Simulation summary

monoclinic Hf2Ni2Cu3 [C2/m, no. 12]; r2SCAN meta-GGA; Hf 5d PDOS at EF (states/eV/Hf atom): 0.93; Ni 3d PDOS at EF (states/eV/Ni atom): 0.43; Cu 3d PDOS at EF (states/eV/Cu atom): 0.15
tetragonal Ni9Ge2S2 [I-4m2, no. 119]; r2SCAN meta-GGA; shear elastic modulus: 70.3 GPa; Young's modulus E: 186 GPa; Poisson's ratio ν: 0.32; mass density: 7.89 g cm⁻³; bulk modulus under hydrostatic loading: 177 GPa; universal anisotropy factor AU: 0.08
cubic TaCoIrCu [F-43m, no. 216]; r2SCAN meta-GGA; wavelength of the reflectance dip: 470 nm; reflectance at the dip minimum: 45 %
monoclinic TlBaSrYCu2O7 [Pm, no. 6]; r2SCAN meta-GGA; volume per atom: 13.8 Å3/atom
hexagonal YbRe3O12 [P63/m, no. 176]; r2SCAN meta-GGA; shear elastic modulus: 9.0 GPa; Young's modulus E: 24.5 GPa; Poisson's ratio ν: 0.36; mass density: 5.87 g cm⁻³; bulk modulus under hydrostatic loading: 26.7 GPa; universal anisotropy factor AU: 0.62
orthorhombic Ba2PbSi2O6(SO4) [Pnma, no. 62]; r2SCAN shifted to the HSE06 gap; absorption threshold for vertical transitions at α = 1 μm⁻¹: 5.88 eV; calculated onset–gap separation (E_onset − E_gap): 0.64 eV; absorption threshold for vertical transitions at α = 10 μm⁻¹: 5.95 eV; α_dir(589 nm): 0.00 per μm; ideal solar cell efficiency for a 0.5 μm thick absorber with direct absorption only: 0.0 %
MgRu2Al10 [Cmcm]; r2SCAN meta-GGA; optical reflectivity R at 450 nm: 60 %; optical reflectivity R at 550 nm: 58 %; optical reflectivity R at 633 nm: 55 %; optical reflectivity R at 650 nm: 54 %
monoclinic Sr2InTcO6 [P21/c, no. 14]; r2SCAN meta-GGA; calculated energy gap: 0.00 eV
orthorhombic Sc12Ni5In [Immm, no. 71]; r2SCAN meta-GGA; In 5p orbital occupancy per atom: 3.1; centroid of the occupied In 5p PDOS (EF = 0): -1.84 eV
orthorhombic TmSc2Cu [Pnma, no. 62]; r2SCAN meta-GGA; plasma energy ħω_p: 1.37 eV; rms electron group velocity at EF: 1.49 ×10⁵ m/s; ρ·λ: 41.9 ×10⁻¹⁶ Ω m²; plasma frequency along the direction where it is lowest: 1.20 eV; largest principal plasma frequency: 1.56 eV; best-axis ρλ: 33.3 ×10⁻¹⁶ Ω m²
monoclinic Na3ZrF7 [Cm, no. 8]; r2SCAN + spin-orbit coupling; hole-band spin splitting: 0.00 meV; SOC-induced conduction-band spin splitting: 0.00 meV
Ca2TiPt3Si4 [P-4m2]; r2SCAN meta-GGA; Ti quadrupolar coupling constant CQ (absolute value): 6.05 MHz; highest nuclear quadrupole resonance frequency of titanium: 1.30 MHz
SrPd7Sb2P2 [C2/m]; r2SCAN meta-GGA; volume per atom: 18.9 Å3/atom
orthorhombic Ti12Ga3Sb [Pmmm, no. 47]; r2SCAN meta-GGA; shortest Ti–Ti bond length: 2.47 Å; minimum titanium–gallium bond distance d_min: 2.80 Å; minimum titanium–antimony bond distance d_min: 2.88 Å
rhombohedral LaBiO3 [R-3, no. 148]; r2SCAN shifted to the HSE06 gap; absorption threshold for vertical transitions at α = 1 μm⁻¹: 4.41 eV; calculated onset–gap separation (E_onset − E_gap): 0.32 eV; absorption threshold for vertical transitions at α = 10 μm⁻¹: 4.85 eV; α_dir(589 nm): 0.00 per μm; ideal solar cell efficiency for a 0.5 μm thick absorber with direct absorption only: 0.0 %
monoclinic Ca3Pt2Zn4 [C2/m, no. 12]; r2SCAN meta-GGA; average QTAIM atomic volume of Ca: 14.1 Å^3; average QTAIM atomic volume of Pt: 30.8 Å^3; average QTAIM atomic volume of Zn: 20.8 Å^3